* amorphous HfO$_2$ surface bearing 6.7 OH per square nanometre, etch step *Hf + *OH + HF(g) + NH3(g) → *Hf-F + H2O(g) + NH3(g) (HF turning OH into H2O, with NH3 as the proton's relay), cell area 1.19 nm²: r2SCAN+rVV10 (remark: one patch of a glass that a learned potential made) length of the newly formed Hf-F bond in the product 1.94 Å